Calculated properties

crystal & case & method & remark & result \\
\hline
an O vacancy near the interface of Al2O3 on As-terminated GaAs(001) & 1.8 Å into the amorphous Al2O3 from interface 1, the upper As-terminated (001) face of GaAs against Al2O3, at a site bonded to 3 Al & TASK & one site in one model; the glass itself may hold the carrier; the same calculation in HSE06 missed its lab check & transition level above valence band of GaAs (0/-2) 1.44 eV \\
an O vacancy near the interface of HfO2 on Ga-terminated GaAs(001) & 2.3 Å into the amorphous HfO2 from interface 2, the lower cation-terminated (001) face of GaAs against HfO2, at a site bonded to 3 Hf & HISS & one site in one model; one charge is only metastable; the defect moves or rebonds away from this site; not converged with the cell's size; a lower structure may be missing; the same calculation in HSE06 missed its lab check & transition level above valence band of GaAs (+2/0) 2.61 eV \\